low-density amorphous structure of InGaZnO4 at 5.53 grams per cubic centimetre, O atom (bonded to 3 In and 1 Zn at 1.92 to 2.33 Å), undefected host, quenched structure no. 8 | r2SCAN with semicore states (remark: such values missed their lab check; a learned potential made the glass; the sign means little, as η is near 1) | C_Q(¹⁷O): -1.87 MHz